r2SCAN meta-GGA predicts that YPtSbO₆ [P-31c, No. 163] has a bulk modulus K of 165 GPa. r2SCAN meta-GGA gives CsScAu2Sb2 [P63/mmc] a bulk modulus K of 45 GPa. r2SCAN+rVV10 predicts that La₆CuW₂O₁₃Cl₅ [P-1, No. 2] has a bulk modulus K of 105 GPa. r2SCAN meta-GGA predicts that Ba₄MgHf₃O₁₁ [Pmmm, No. 47] has a bulk modulus K of 145 GPa. r2SCAN meta-GGA gives Fe2Au3B [P21/m] a bulk modulus K of 162 GPa. r2SCAN meta-GGA gives Rb₆V₂O₇(O₂) [P2₁, No. 4] a bulk modulus K of 33 GPa. r2SCAN meta-GGA predicts that Cs2NiAs2 [Cmcm] has a bulk modulus K of 20 GPa. r2SCAN meta-GGA gives Zr36TiAl17C18 [P-6m2] a bulk modulus K of 129 GPa. r2SCAN+rVV10 gives InBi [F-43m, No. 216] a bulk modulus K of 38 GPa. r2SCAN meta-GGA predicts that Ti₄AlPbC₂ [P6₃/mmc, No. 194] has a bulk modulus K of 137 GPa. r2SCAN meta-GGA gives LiCa₇Mg₁₆F₄₈ [C2, No. 5] a bulk modulus K of 62 GPa. r2SCAN+rVV10 predicts that Ba₂Pt₃ [Cmce, No. 64] has a bulk modulus K of 82 GPa. r2SCAN meta-GGA predicts that MgGeP₂ [Pca2₁, No. 29] has a bulk modulus K of 71 GPa. r2SCAN+U predicts that Ba3CdFe4(SO4)8 [P1] has a bulk modulus K of 34 GPa. GGA-PBEsol gives CsRh₄GeSiAs [Pmmm, No. 47] a bulk modulus K of 65 GPa. r2SCAN meta-GGA predicts that CsPt₈Si₈ [P422, No. 89] has a bulk modulus K of 130 GPa. r2SCAN+U+rVV10 gives TiNbV₂O₉Cl [P4/n, No. 85] a bulk modulus K of 44 GPa. r2SCAN meta-GGA predicts that NaAg₂SbO₄ [P4₁22, No. 91] has a bulk modulus K of 81 GPa. r2SCAN+rVV10 predicts that RbY₁₀O₁₀ [I4/mmm, No. 139] has a bulk modulus K of 47 GPa. r2SCAN meta-GGA predicts that KMgAl₃TiSi₂O₁₂ [C2, No. 5] has a bulk modulus K of 67 GPa. r2SCAN meta-GGA predicts that NaC₆ [P6/mmm, No. 191] has a bulk modulus K of 128 GPa. r2SCAN meta-GGA gives MoSi [P4/nmm, No. 129] a bulk modulus K of 234 GPa. r2SCAN meta-GGA gives Na₂HfO₃ [C2/m, No. 12] a bulk modulus K of 95 GPa. r2SCAN meta-GGA gives La₇TbBi₇IO₃₂ [P1, No. 1] a bulk modulus K of 118 GPa. r2SCAN meta-GGA gives Ta2IrAl3 [P4/mmm] a bulk modulus K of 186 GPa. r2SCAN meta-GGA predicts that rutile HfO₂ has a bulk modulus K of 227 GPa. Measurements on HfO2 (PbCl2 type, Pnma) find a bulk modulus of 340 GPa. r2SCAN meta-GGA gives Al₄SiO₈ [C2/m, No. 12] a bulk modulus K of 204 GPa. As measured, Al4SiO8 (mullite, Pbam) has a bulk modulus of 166.5 GPa (single crystal, 298 K, derived from single-crystal elastic constants, resonant ultrasound spectroscopy). r2SCAN+rVV10 gives Nb4Pt4In3Ga [P-43m] a bulk modulus K of 173 GPa. r2SCAN+rVV10 gives Be₃WN₄ [P6₃mc, No. 186] a bulk modulus K of 199 GPa. r2SCAN meta-GGA predicts that Rb₄W₄O₁₃ [P4/mmm, No. 123] has a bulk modulus K of 130 GPa. r2SCAN+rVV10 predicts that CsIn4As3Se2 [C2/c] has a bulk modulus K of 36 GPa. r2SCAN meta-GGA gives Rb₂SiBr₄ [P2₁/m, No. 11] a bulk modulus K of 10 GPa.